{"formula": "near-interface As vacancy at Al2O3 on As-terminated GaAs(001)", "case": "0.7 Å into the GaAs from interface 1, the upper As-terminated (001) face of GaAs against Al2O3, at a site bonded to 2 Al + 2 Ga", "xc": "TASK", "remark": "one site in one model; includes a wider rearrangement of the stack; the defect moves or rebonds away from this site; the carrier is trapped on other atoms nearby; the same calculation in HSE06 missed its lab check", "transition level above valence band of GaAs (-1/-2) [eV]": 1.48}